Computed values

## Hf6ZrTi2 (P6/mmm), (10-10) surface, 12.6 Å film
PBEsol results
surface energy: 2.17 J/m2

## rhombohedral Pt1 Ru6 (R-3m), (10-11) face, film thickness 9.3 Å
r2SCAN results
surface energy: 2.90 J/m2

## rhombohedral Co2 Y1 Zn1 (R3m), (11-20) face, film thickness 8.0 Å
r2SCAN results
remark: doubtful: it includes the strain energy of another functional's geometry
surface energy: 1.76 J/m2

## trigonal C1 Cr1 Mo1 N1 (P3m1), (11-20) face, film thickness 4.2 Å
r²SCAN+rVV10 results
remark: doubtful: it includes the strain energy of another functional's geometry
surface energy: 3.09 J/m2

## rhombohedral Ba1 Cu2 Rh1 (R3m), (11-20) face, film thickness 6.4 Å
LDA results
remark: doubtful: it includes the strain energy of another functional's geometry
surface energy: 1.38 J/m2

## orthorhombic Al5 Fe1 (Pmma), (0 0 1) face, film thickness 13.9 Å
OFR2 results
remark: doubtful: it includes the strain energy of another functional's geometry
surface energy: 1.34 J/m2

## cubic F1 N1 Sr2 (Fd-3m), (0 0 1) face, film thickness 7.9 Å
vdW-DF2 results
remark: doubtful: it includes the strain energy of another functional's geometry
surface energy: 0.53 J/m2

## tetragonal Mo1 Ta7 (I4/mmm), (1 0 0) face, film thickness 4.6 Å
r2SCAN results
surface energy: 2.66 J/m2

## orthorhombic Li1 Na1 Te1 (Pnma), (0 1 0) face, film thickness 4.6 Å
r2SCAN results
surface energy: 0.41 J/m2

## Ti3Ge2 (P4/mbm), (100) surface, 13.5 Å film
optB86b-vdW results
remark: doubtful: it includes the strain energy of another functional's geometry
surface energy: 2.49 J/m2

## chalcopyrite BeGeN2, (1 1 0) face, film thickness 5.9 Å
PBEsol results
surface energy: 2.23 J/m2

## Sr5AgZn4 (P4/mmm), (110) surface, 10.7 Å film
r2SCAN results
surface energy: 0.57 J/m2